First-principles data

With r2SCAN, we obtain for neutral v$_{\mathrm{La}}$ in La$_{3}$Y$_{3}$ScSe$_{8}$ (No. 166) (periodic cell with 30 atoms) a DOS near E$_{F}$ (about ±0.4 eV) of 0.429 states/eV per atom.
With rev-vdW-DF2, we obtain for the (1 1 0) Sc$_{3}$Au$_{2}$Cu surface (No. 123) (film 11.7 angstroms in thickness) a DOS near E$_{F}$ (about ±0.2 eV) of 0.839 states/eV per atom.